DFT results

At the DFT (PBEsol) level, Ti2NiO5 (Cmcm, No. 63) shows a bulk modulus of 184 GPa. At the HSE06+D3 level, GeSSe (P2_1/c, No. 14) shows a lattice constant a of 6.511 Å, a lattice constant b of 8.499 Å, a lattice constant c of 6.051 Å, a density of 3.716 g/cm³, a mean distance to the nearest neighbour of 2.265 Å and a β of the conventional cell of 101.4 °. In experiments on GeSSe (α), the density is 4 g/cm³. According to HSE03+SOC, the (101) surface of Mg3Au2In (P4/mmm) (9.4 Å film) (remark: doubtful) has a density of states within about 0.2 eV of the Fermi level of 0.327 states/eV per atom. At the HSE06 hybrid DFT level, SnPb3S4 (P2_1/m, No. 11) shows a calculated smallest direct gap of 1.215 eV. At the r2SCAN meta-GGA level, the (001) surface of YRu4Sn6 (I-42m) (9.8 Å film) shows a surface energy of 1.5 J/m². At the DFT-LDA level, ordered Sn1.5Si5.5C (P3m1, No. 156) (remark: doubtful: it includes the strain energy of another functional's geometry) shows a formation energy of 0.4 eV per atom. At the r2SCAN meta-GGA level, the neutral point defect V_Ge (site 4 of 6) in Ge6SSe4Te (P1, No. 1) (supercell size: 24 atoms, reference: pure elements) (remark: doubtful: it includes the strain energy of another functional's geometry) shows a formation energy of -0.1 eV. According to r2SCAN-L, Ag4AlGa3Te8 (P1) (remark: doubtful: it includes the strain energy of another functional's geometry) has a formation energy of -0.3 eV per atom. According to PET-OMat-S (machine-learned potential), Mo4Nb (I4/m, No. 87) has an elastic constant C44 of 79.03 GPa, a Poisson's ratio (Hill average) of 0.319, a longitudinal speed of sound in a polycrystal of 6.097 km/s, a transverse speed of sound in a polycrystal of 3.145 km/s and an elastic Debye temperature of 413.9 K. Measurements on Nb0.2Mo0.8 (alloy, bcc, Im-3m) find a Debye temperature of 461 K (calorimetric). According to HSE06 hybrid DFT, Fe3Ta2La (110) (P4/mmm, No. 123) (8.6 Å thick) has a density of states within about 0.2 eV of the Fermi level of 0.518 states/eV per atom, a spin polarisation near the Fermi level of -8.83 % and a largest spin moment on one atom of 2.783 μB. At the DFT-LDA level, the (100) surface of RhAsS (Pmn21) (9.1 Å film) shows a work function of 5.3 eV. At the N12 level, the neutral point defect V_Fe (site 3 of 6) in CoFe14Mn (Cmmm, No. 65) (supercell size: 32 atoms, reference: pure elements) (remark: doubtful: it includes the strain energy of another functional's geometry) shows a formation energy of 2.3 eV. At the r2SCAN meta-GGA level, the point defect Ge_Si (next to 4 Pt, 3 Si and 3 Ti) in PtTiSi2 (Pmn2_1, No. 31) (substitution level 1/16) shows a substitution energy of 0.6 eV. According to HSE06 hybrid DFT, ordered In0.2Al0.8As0.6Sb0.4 (010) (Imm2, No. 44) (8.4 Å thick) has an electron affinity of 3.9 eV. At the DFT (PBEsol) level, a neutral Fr vacancy in Fr2PtH4 (I4/mmm) (28-atom cell) shows a net spin moment of the cell of 0.996 μB and a largest spin moment on one atom of 0.082 μB. According to r2SCAN0, BeCu2GeTe4 (I-4) has a calculated widest gap near the Fermi level of 1.601 eV and a calculated gap between filled and empty levels of 1.601 eV. At the DFT (PBEsol) level, Nb2Ru4LiIn (P4/mmm) shows a density of states within about 0.4 eV of the Fermi level of 0.763 states/eV per atom and an energy of mixing from NbRu2Li and NbRu2In in the Fm-3m structure of 31.82 meV/atom. At the HSE06 hybrid DFT level, ordered Sc0.875Al0.125N (P2/m, No. 10) shows a calculated widest gap near the Fermi level of 1.088 eV and a calculated gap between filled and empty levels of 1.088 eV. According to HSEsol, Co6Ni3Cu (Amm2) has a magnetic moment of 1.4 μB per atom. According to r2SCAN+rVV10, Ni2CaO5 (Cmcm, No. 63) (remark: not the ground state) has a density of states within about 0.4 eV of the Fermi level of 0.277 states/eV per atom, a spin polarisation near the Fermi level of -2.96 % and a largest spin moment on one atom of 1.105 μB. At the r2SCAN meta-GGA level, a thin (001)-oriented layer of lutetium vanadate (thickness t ≈ 8 Å (ordered-cell indices), S substitution at the outermost O sites) shows an ionization energy of 6.9 eV. According to r2SCAN meta-GGA, InCuAu3 (001) (Pmmn, No. 59) (15.6 Å thick) has a work function of 4.2 eV. According to HSE06 hybrid DFT, Ga3Pt4La2Si (C222, No. 21) has a density of states within about 0.4 eV of the Fermi level of 0.407 states/eV per atom. At the HSE06 hybrid DFT level, a neutral Rh vacancy in ScRhNi4 (F-43m) (24-atom cell) shows a density of states within about 0.4 eV of the Fermi level of 0.528 states/eV per atom, a spin polarisation near the Fermi level of -53.88 %, a net spin moment of the cell of 10.38 μB and a largest spin moment on one atom of 0.793 μB. At the vdW-DF3-opt2 level, Ag2GeSSe2 (100) (Cmc2_1, No. 36) (18.2 Å thick) (remark: doubtful: it includes the strain energy of another functional's geometry) shows a surface energy of 0.2 J/m². According to DFT (PBEsol), a thin (11-20)-oriented layer of Al2CoTi (thickness t ≈ 8 Å (ordered-cell indices), Cu substitution at the outermost Al sites) has a calculated band gap of 0.0 eV. At the HSE06 hybrid DFT level, Ca4GeTe4Se (I4) shows a density of 4.438 g/cm³, a mean distance to the nearest neighbour of 2.941 Å, a lattice constant a of 9.857 Å, a lattice constant c of 6.333 Å, a mean distance from Se to its 6 nearest neighbours of 3.071 Å and a mean distance from Te to its 6 nearest neighbours of 3.156 Å. According to HSE06 hybrid DFT, the point defect Se_Cd in stannite copper cadmium tin sulphide (substitution level 1/4) has a calculated widest gap near the Fermi level of 1.299 eV and a calculated gap between filled and empty levels of 1.299 eV. Experimentally, undoped Cu2CdSnS4 (stannite, I-42m) has a band gap of 1.29 eV (direct). At the DFT (PBEsol) level, HgCd2SSe2 (010) (Cmc2_1, No. 36) (11.0 Å thick) shows an electron affinity of 4.7 eV. According to r2SCAN+rVV10, the point defect I_Cl (site 2 of 3) in technetium(III) chloride (R-3m, No. 166) (substitution level 1/18) (remark: doubtful) has a lattice constant c of 19.73 Å. According to r2SCAN meta-GGA, a thin (11-20)-oriented layer of ordered Cs0.8K0.2H (thickness t ≈ 9 Å (ordered-cell indices), Tl substitution at the outermost Cs sites) has an electron affinity of 2.0 eV. At the r2SCAN meta-GGA level, the point defect Zr_Y in GaScY (P4/nmm, No. 129) (substitution level 1/8) shows a density of states within about 0.4 eV of the Fermi level of 1.031 states/eV per atom.